Computed values

According to transition-state theory on rev-vdW-DF2//r2SCAN+rVV10, Mo(CO)6 adsorbed on a full inhibitor layer of bis(dimethylamino)dimethylsilane (bound by SiMe2(NMe2)2 + H* → SiC4H12N* + C2H7N; 2.1 per nm²) on amorphous SiO2 film surface with an areal OH density of 4.1/nm² (1.45 nm² supercell, gas pressure 10 Pa) (remark: not checked against measurements; one patch of a glass that a learned potential made; the slab has a lower form; with estimated vibrations) has a log10 of the equilibrium site occupancy (fraction of sites) by the intact molecule at 250 °C, neglecting reactions of -9.0.